Calculated properties

(110) surface of silicon covered by hydrogen atoms, band of the bend of SiH bonded to Ge and two Si (2 modes per cell) at the reacting site after the step H* + H* → H2(g) (at two bonded surface atoms (Si-H and Ge-H)), lateral cell size 1.3 nm²
functional: r²SCAN+rVV10
remark: the product may have lower forms
intensity-weighted ⟨ν̃_harm⟩: 622 cm-1
harmonic frequency with H replaced by D: 460 cm-1

α-cristobalite SiO2(101) slab bearing 4.9 single silanols (≡Si-OH) per square nanometer of surface, band of the O-H stretch of OH bonded to Hf (the 3rd highest in wavenumber of 3 such; one mode per cell) at the reacting site before the step Hf-O-H* + SiH3(NiPr2) → Hf-O-SiH3* + HNiPr2 (earlier: HfCl4 binds at O-H and loses Cl as HCl, then H2O replaces the grafted group's Cl with OH, releasing HCl (three times)), lateral cell size 1.6 nm²
functional: rev-vdW-DF2
remark: such values missed their lab check in r2SCAN+rVV10
harmonic wavenumber: 3683 cm-1